DFT results

With RPBE//rev-vdW-DF2, we obtain for CH2CH(CH2)NH2* → CH2CH(CH2)NH* + H* on the Al-terminated NiAl(100) surface a barrier height from the adsorbed reactant to the transition state of 1.32 eV.
With rev-vdW-DF2, we obtain for the splitting of surface-bound N2O into surface-bound NO and N on the iridium (111) surface already carrying 1.9 ethylcyclopentadienyl ligands per square nanometer (cell cross-section 1.61 nm^2) (remark: this method missed its lab check on clean surfaces' barriers) a barrier height from the adsorbed reactant to the transition state of 0.62 eV and a transition-state energy relative to the gas-phase reactant of -0.23 eV.
Calculations on SiH3CH3* → SiH2CH3* + H* on NbSi2(10-12), Si-terminated, 7.8 CH3 nm⁻² precoverage (cell cross-section 1.53 nm^2) with rev-vdW-DF2 (remark: this method missed its lab check on clean surfaces' barriers; the surface itself rearranges; the barrier may be far too high, as the path may not begin at the reactant's lowest pose; the layer rearranges into a higher form than its reference, and a lower one may exist; may include a further rebuilding of the surface) yield a barrier height from the adsorbed reactant to the transition state of 0.34 eV.
With optB88-vdW//rev-vdW-DF2, we obtain for the reaction Ru(acac)2(CO)2* → Ru(acac)2(CO)* + CO* on Al-terminated RuAl(100) precovered with 1.9 CH3CH(CH2)CH3 per nm² (1.61 nm² cell, acac: acetylacetonate) (remark: the same calculation in rev-vdW-DF2 missed its lab check on clean surfaces' barriers) a barrier height from the adsorbed reactant to the transition state of 0.98 eV and a transition-state energy relative to the gas-phase reactant of -3.92 eV.
With RPBE//rev-vdW-DF2, we obtain for the dissociation of adsorbed CH2CHCCH into adsorbed CH2CHCC and H on Si/Ti-terminated C54 TiSi2(131) (a < b < c setting) a barrier height from the adsorbed reactant to the transition state of 1.13 eV and a transition-state energy relative to the gas-phase reactant of -1.12 eV.
With r2SCAN+rVV10//rev-vdW-DF2, we obtain for the reaction CH3CCH2* → CH3C* + CH2* on Al/Cu-terminated θ-CuAl2(101) (remark: the same calculation in rev-vdW-DF2 missed its lab check) a barrier height from the adsorbed reactant to the transition state of 1.55 eV.
Calculations on the reaction Rh(EtCp)(chd)* → Rh(cyclo[CH2CHCHCHCHCH])(EtCp)* + H* on Rh(211) precovered with 7.9 NH per nm² (1.78 nm² cell, chd: 1,3-cyclohexadiene) with optB88-vdW//rev-vdW-DF2 (remark: the same calculation in rev-vdW-DF2 missed its lab check on clean surfaces' barriers) yield a barrier height from the adsorbed reactant to the transition state of 1.55 eV and a transition-state energy relative to the gas-phase reactant of 0.36 eV.
Calculations on the reaction PtO(cod)* → Pt(cod)* + O* on Pt(111) (cod: 1,5-cyclooctadiene) with optB88-vdW//rev-vdW-DF2 (remark: the same calculation in rev-vdW-DF2 missed its lab check) yield a barrier height from the adsorbed reactant to the transition state of 0.14 eV.
Calculations on (CH3)2NNH2* dissociation to CH3N(CH2)NH2* + H* on (CH3)3CN/Mo(110) with 2.9 (CH3)3CN species/nm² (cell cross-section 1.75 nm^2) with r2SCAN+rVV10//rev-vdW-DF2 (remark: the same calculation in rev-vdW-DF2 missed its lab check on clean surfaces' barriers) yield a barrier height from the adsorbed reactant to the transition state of 0.37 eV.
Calculations on WOF4* dissociation into WOF3* and F* on the Si-terminated (112) surface of tetragonal WSi2 with 12.1 preadsorbed O atoms per nm² (cell cross-section 1.24 nm^2) with r2SCAN+rVV10//rev-vdW-DF2 (remark: the same calculation in rev-vdW-DF2 missed its lab check on clean surfaces' barriers; the surface itself rearranges; an adsorbed state may be short-lived; it may split as it lands; the barrier may be too high, as the path starts above the reactants' lowest state; the layer rearranges into a higher form than its reference, and a lower one may exist; may include a further rebuilding of the surface; DFT didn't follow the whole path; an earlier saddle may be higher) yield a barrier height from the adsorbed reactant to the transition state of 0.31 eV.
With rev-vdW-DF2, we obtain for WO(C6H6)(a) → W(C6H6)(a) + O(a) on the W(110) facet (remark: this method missed its lab check; an adsorbate's ring lies on the surface, and has nearly left its metal; the barrier may be far too high, as the path may not begin at the reactant's lowest pose) a barrier height from the adsorbed reactant to the transition state of 1.07 eV.
Calculations on Al(CH3)2Cl* dissociation to Al(CH3)2* and Cl* on the Al/Co-terminated CoAl(110) surface at a preadsorbed CH3 coverage of 6.6 nm⁻² (cell cross-section 0.91 nm^2) with RPBE//rev-vdW-DF2 (remark: the layer rearranges into a higher form than its reference, and a lower one may exist; an adsorbed state may be short-lived; the barrier may be too high, as the path starts above the reactants' lowest state; the saddle has no imaginary mode on a rigid slab; the reactant is unbound in this method, so this means little) yield a barrier height from the adsorbed reactant to the transition state of 0.85 eV.